{"compound": "Li2MnSiO4", "space_group": "Pmn21", "method": "HSE06", "HSE06 band gap [eV]": 4.92}
{"compound": "Zr6PbBi", "space_group": "F4_132", "method": "r2SCAN", "net magnetic moment μ [Bohr magnetons per atom]": 0.00}